Calculated properties

DFT-r2SCAN gives a vanadium dopant on an Al site in NiAs-type AlAs (1 out of 36) a lattice constant a of 3.760 Å, a lattice constant c of 5.895 Å, a mean distance from the doped site to its 6 nearest neighbours of 2.626 Å and a change in volume per atom of -0.134 %.
DFT-HSE06 predicts that a film with its surfaces parallel to the (10-11) planes of IrPd2Sn4 (about 11 Å thick, orientation given in the ordered crystal's axes, with lead in place of the outermost tin) has a density of states within about 0.2 eV of the Fermi level of 0.370 states/eV per atom.
DFT-r2SCAN predicts that Cu2HgGeTeS3 (space group Cm, monoclinic) has a median energy of the optical transitions of 3.161 eV and an energy of mixing from Cu2HgGeS4 and Cu2HgGeTe4 in the I-42m structure of 29.32 meV/atom.
DFT-PBEsol gives an As dopant on a Se site (AsSe) (site 2 of 4) in TlSbSe2 (space group P1, triclinic) (1 out of 24) a calculated widest gap near the Fermi level of 0.303 eV and a calculated gap between filled and empty levels of 0.000 eV. In the lab, undoped TlSbSe2 (monoclinic, P21) shows a band gap of 0.82 eV (single crystal).